DFT results

* HfTe [Pnma, #62]: r2SCAN enthalpy of formation -0.76 eV/atom
* Ta2TiSi3C6 [P3m1, #156]: PBEsol computed electronic band gap 0.00 eV
* Cd2HgSeTe2 [Cm]: r2SCAN cell volume per atom 33.1 Å³/atom
* ZrWCoSi2 [I-4m2, #119]: r2SCAN total magnetic moment per atom 0.43 μB/atom